Computed values

According to rev-vdW-DF2, NH2NH on Br/Mo(110) at an Br precoverage of 3.6 atoms/nm² (1.12 nm² of surface per periodic cell) (remark: this method missed its lab check on clean surfaces) has a ΔE_form (ref. NH3(g) and H2(g)) of -0.18 eV and a coverage-induced change in adsorption energy from the clean surface (positive if weaker) of 0.20 eV.
According to HSE, interstitial Al in α-Si3N4 (P31c) has a closest aluminum–nitrogen distance, charge state +3 of 1.93 Å, a closest aluminum–nitrogen distance, charge state +2 of 1.98 Å, a closest aluminum–nitrogen distance, charge state -2 of 1.83 Å and a closest aluminum–nitrogen distance, charge state -3 of 1.82 Å.
According to HSE, an interstitial Mg atom (Mg_i) in 2H-molybdenum disulfide (remark: a lower state may be missing; a less sure level; may be too deep; a charge may not be stable; this method missed its lab check) has a (2+/1+) level relative to the valence band maximum of 1.05 eV, a (2+/1+) level's depth below the conduction band minimum of 0.40 eV, a (1+/0) level relative to the valence band maximum of 1.20 eV and a (1+/0) level's depth below the conduction band minimum of 0.25 eV.
According to r²SCAN+rVV10 on rev-vdW-DF2 geometries, an ordered monolayer of the alkene C6H12 (Si-H* + R-CH=CH2 → Si-CH2CH2R*, R = butyl) on (111)-oriented silicon passivated with one hydrogen atom on each topmost atom (surface density 5.21 molecules per nm², 2 in each cell) (remark: not checked against measurements) has a per-molecule reaction energy ΔEr (from the uncoated surface and gaseous reactant, ΔEr < 0 favorable) of -1.46 eV.
According to PBEsol on r²SCAN geometries, slip by 1/2[110] on the (001) plane in rhodium (Rh) (#225) (remark: not checked against measurements) has an unstable stacking energy, atoms relaxed only perpendicular to the fault plane of 1198 mJ/m².
According to ωB97M-V//ωB97X-D3(BJ), the gas-phase dissociation BCl2(OSiMe3)⁻ → BCl2⁻ + OSiMe3 (remark: not checked against measurements; the ion is at best metastable; a dipole-bound anion wouldn't show in this basis) has a D(0 K) of 4.84 eV.
According to r²SCAN, InP (F-43m) with Ge on 1.56% of the P sites (3.1×10²⁰ cm⁻³) (periodic array of neutral dopants, at the undoped r2SCAN+rVV10 lattice, no spin-orbit coupling) (remark: not checked against measurements; its carriers are neither clearly free nor bound) has a band velocity relative to the undoped band's (corrected for the array's band folding, valence band, at the level that one hole per dopant would reach) of 0.86, a retained spectral weight of the unfolded valence band at the energy corresponding to one hole per dopant of 66 %, a share of the band on Ge (valence band, at the level that one hole per dopant would reach) of 11 % and a share of the band on the replaced atom before doping (valence band, at the level that one hole per dopant would reach) of 1.2 %.
According to B2GP-PLYP-D3(BJ)//ωB97X-D3(BJ), the reaction SbHBr(g) + e⁻ → SbBr(g) + H⁻(g) (remark: not checked against measurements) has a thermodynamic threshold (T = 0 K) of 1.90 eV.
At the ωB97M-V//ωB97X-D3(BJ) level, the gas-phase reaction Si(OCH3)3(CH2CH2CH3) + Si(NH2)4 → Si(NH2)(OCH3)2(CH2CH2CH3) + Si(NH2)3(OCH3) (second reactant: a molecular model of an amino group; surface modeled: silicon nitride) (remark: not checked against measurements; a lower saddle may exist) shows a ΔHTS (298 K, singlet, step 1 of 2, vs. separated reactants) of 66.7 kJ mol⁻¹.
At the rev-vdW-DF2 level, the band of the Hf-O stretch of OH bonded to Hf and In (mixed with the In-O stretch of OH bonded to Hf and In; skeletal bend at In bonded to six O; one mode per cell) at the reacting site after the step O-H* + HfCl4 → O-HfCl3* + HCl on hydroxylated bixbyite In2O3(111) surface with 3.4 bridging OH/nm² (cell covering 1.8 square nanometres) (remark: the product may have lower forms) shows a mean bond distance of the stretching bonds of 2.143 Å.
At the RPBE//r²SCAN+rVV10 level, the reaction O-H* + Hf(MeCp)2Me(OMe) → O-Hf(MeCp)Me(OMe)* + MeCpH (first ligand exchange) on silanol-terminated SiO2(101) in the α-cristobalite structure, αOH = 4.9 OH/nm² (single silanols only) (cell cross-section 1.63 nm² parallel to the surface) (remark: not checked against measurements) shows a reactant adsorption energy (negative if bound) of 0.27 eV, an overall reaction energy, from separated reactants to separated products of -0.46 eV, an overall reaction energy at the best site found, separated reactants to separated products of -0.70 eV, a ΔE_rxn from the separated reactants to the adsorbed products, prior to desorption of 0.74 eV and a ΔE_des of the gaseous product of -1.20 eV.
At the GGA-PBEsol level, a surface step running in the [010] direction on the (100) facet with aluminum termination of ruthenium aluminide (RuAl) (#221) (unreconstructed single-layer step, vicinal (501) surface, terrace width 14.9 Å, most stable edge termination in PBEsol at mid-range chemical potentials, lowest-coordinated atom 6-fold Al, excess of 0.5 Al atoms per period relative to bulk plus terraces, for the 12-fold coordinated Al atom (cutoff 3.09 Å)) shows a displacement u⊥ from the bulk lattice site (normal to the vicinal plane, positive outwards) of -0.08 Å and an average bond length change relative to bulk of -1.3 %.
According to HSE, La–Ce co-doped polar o-phase Hf0.5Zr0.5O2 (Pca2_1) with La on 12.5% and Ce on 6.25% of cation sites, compensated by vacancies on 3.12% of O sites (zero stress, single Hf13Zr13La4Ce2O62 SQS, single domain, axis 1 ∥ long axis, axis 3 ∥ P (fluorite reference)) (remark: not checked against measurements; the polar phase is strongly distorted) has an elastic modulus C44 of 73 GPa, an elastic modulus C55 of 60 GPa and an elastic modulus C66 of 82 GPa.
According to r²SCAN, w-ZnO with Na at 4.17% of the metal sites and charge-balancing vacancies at 2.08% of the O sites (fully relaxed, single Zn46Na2O47 SQS) (remark: not checked against measurements) has a k_t² of 8.7 %.
At the HSE06 on r²SCAN geometries level, an O atom (bonded to 1 In and 2 Ga; 3.82 Å from the defect) at interstitial H (charge -1; as H on metal; nearest metals In at 1.9 Å, In at 2.0 Å, In at 3.6 Å, In at 3.7 Å and In at 3.7 Å) in InGaZnO4 (amorphous, low density, 5.53 g/cm³) (remark: such values missed their lab check; a learned potential made the glass; usually not the lowest form at this charge) shows a C_Q (e²qQ/h) of ¹⁷O of 5.75 MHz.
At the r²SCAN+rVV10 level, brookite-phase TiO2 with 2 aluminum substituted for titanium and 1 oxygen vacancy for every 16 formula units (lowest in energy of the arrangements tried, cell shape and volume relaxed) (remark: this method missed its lab check; these methods wrongly put other TiO2 phases below rutile; the brookite cell's phonons weren't tested) shows an E_rel (rutile reference) of 6.5 meV per formula unit.
At the harmonic transition-state theory on r²SCAN+rVV10//rev-vdW-DF2 level, AlH(N(CH3)2)(ads) → AlH(ads) + N(CH3)2(ads) on IrAl(110) (Al/Ir-terminated) (remark: the same calculation in rev-vdW-DF2 missed its lab check on barriers; a bond is so stretched that an adsorbate may be little more than its pieces; the barrier may be far too high, as the path may not begin at the reactant's lowest pose) shows a log10 k_fwd (s⁻¹) at 200 °C of -2.2, a log10 k_fwd (s⁻¹) at 300 °C of 0.1 and a log10 k_fwd (s⁻¹) at 400 °C of 1.8.
At the PBE0-D3(BJ) level, the gas-phase reaction SnCl3(NHiPr) → SnHCl3 + HN=CMe2 shows an absolute value of the TS imaginary frequency of 804 cm⁻¹, a dTS(C-H), breaking bond of 1.756 Å, a dTS(Sn-N), breaking bond of 2.136 Å and a d(Sn-H) of the forming bond in the transition state of 1.876 Å.
According to r²SCAN+rVV10, Al(111) slab, initially bare, with Cl surface coverage of 10.9 atoms per square nanometre (simulation cell with a 0.83 nm² cross-section parallel to the surface) (remark: a rebuilt layer, which a real surface needn't reach) has a pre-modification mean Bader charge of surface Al that becomes bonded to 1 added Cl of 0.01 e, a Q_Bader (mean, after modification) of surface Al bonded to 1 added Cl of 0.38 e, an initial mean bond distance to back-bonded Al neighbours, intact bonds, for surface Al that takes up 1 added Cl of 2.835 Å and a mean d(Al–Al) of intact back bonds, post-modification, surface Al with 1 added Cl of 2.834 Å.
According to ωB97M-V//ωB97X-D3(BJ), the gas-phase ion-pair formation e⁻ + Ru(allyl)I(CO) → RuI(CO)⁻ + allyl⁺ + e⁻ (remark: not checked against measurements) has a thermodynamic threshold (T = 0 K) of 8.59 eV.
At the PBE0-D3(BJ) level, the gas-phase reaction AlH(CH3)F → AlF + CH4 shows a transition-state imaginary frequency, given as a positive number of 819 cm⁻¹, a dTS(Al-C), breaking bond of 2.183 Å, a dTS(Al-H), breaking bond of 1.613 Å and a C–H distance in the transition state, forming bond of 1.876 Å.
According to GGA-PBEsol, the polar Pca2₁ phase of HfO2 with 6.25 cat.% Ta and N on 3.12% of anion sites (unstressed, one Hf30Ta2O62N2 SQS, uniform polarization inversion, polar → tetragonal → reversed polar) (remark: the same calculation in r2SCAN+rVV10 missed its lab check; the tetragonal structure is distorted; real films switch at far lower fields) has an intrinsic coercive field for forward switching, from the steepest slope of the energy path of 18.2 MV/cm and an intrinsic coercive field from the maximum slope of the switching path, backward of 20.4 MV/cm.
At the rev-vdW-DF2 level, the surface step CH3NCH2* + O* → CH3NCH* + OH* on the (0001) face of ruthenium shows a dTS(C-H), breaking bond of 1.49 Å, a H–O distance in the transition state, forming bond of 1.30 Å, a rigid-slab imaginary frequency at the first-order saddle point, given as a positive number of 1542 cm⁻¹, a Bader charge on the adsorbate in the transition state (net) of -1.10 e and a ZPE correction to Ea,fwd of -0.15 eV.
According to LDA on PBEsol geometries, disorder due to antisite defects in Pd-Al compound PdAl (#198) (long-range atomic order 0.00, ordered limit 1, random limit 0) (remark: the lattice partly rebuilt itself on relaxing; a cell changed shape, which a film might not allow) has an electronic density of states at the Fermi energy, N(EF) of 0.30 states/(eV atom) and a total energy per atom referenced to the perfect lattice of 0.247 eV atom⁻¹.